PBEsol gives Ni at the Rh(111)/N-terminated wurtzite AlN(000-1) coincidence interface (one solute atom per 0.75 nm², matched at 4:3 surface cells, rotated by 30°, AlN strained by -0.1% and -0.1%) (remark: not checked against measurements; an idealized interface, with no sites tried inside the AlN) an impurity segregation energy from substitutional solution in bulk rhodium, energetically most favourable site (negative if bound) of -0.34 eV.
PBEsol predicts that fcc Rh Σ3(112)[1-10] symmetrical tilt grain boundary with Ag solute (one solute atom per 0.71 nm²) (remark: the same calculation in r2SCAN missed its lab check) has an impurity segregation energy from substitutional solution in bulk rhodium, energetically most favourable site (negative if bound) of -0.37 eV.
PBEsol predicts that Ti at the coincidence interface of Rh(111) with Ti(0001) (one solute atom per 1.00 nm², matched at 16:13 surface cells, rotated by 13.9°, Ti strained by 1.6% and 1.6%) (remark: not checked against measurements; an idealized interface, with no sites tried inside the Ti) has an impurity segregation energy from substitutional solution in bulk rhodium, energetically most favourable site (negative if bound) of 0.13 eV.